DFT results

With GGA-PBEsol, we obtain for MgLuAlO4 in Imma, no. 74 (+2% uniaxial strain along [010], other dimensions held) (remark: without LO-TO splitting) a highest-frequency Γ mode without LO–TO splitting of 647 cm⁻¹.
Calculations on BaLa2Au in P4mm, no. 99 with GGA-PBEsol (remark: without LO-TO splitting) yield a highest-frequency Γ mode without LO–TO splitting of 103 cm⁻¹.
Calculations on Nb2VMo in Fm-3m with SevenNet-0 (machine-learned potential) (remark: without LO-TO splitting) yield a highest-frequency Γ mode without LO–TO splitting of 140 cm⁻¹.
Calculations on BaPt2Zn2 in I4/mmm (at 2 GPa) with GGA-PBEsol (remark: without LO-TO splitting) yield a highest-frequency Γ mode without LO–TO splitting of 180 cm⁻¹.
With PET-MAD-S 1.6 (machine-learned potential), we obtain for Li3Au4Zn in P4/mmm, no. 123 (remark: without LO-TO splitting) a highest-frequency Γ mode without LO–TO splitting of 416 cm⁻¹.
With PET-OMat-S (machine-learned potential), we obtain for VRhGe in F-43m, no. 216 (remark: without LO-TO splitting) a highest-frequency Γ mode without LO–TO splitting of 254 cm⁻¹.
With r²SCAN, we obtain for La2NbAsO8 in I-4m2, no. 119 (+2% biaxial strain in the (100) plane, other dimensions held) (remark: without LO-TO splitting) a highest-frequency Γ mode without LO–TO splitting of 857 cm⁻¹.
With GGA-PBEsol, we obtain for Sr3Ag2Mg2P4 in P-3m1, no. 164 (remark: without LO-TO splitting) a highest-frequency Γ mode without LO–TO splitting of 331 cm⁻¹.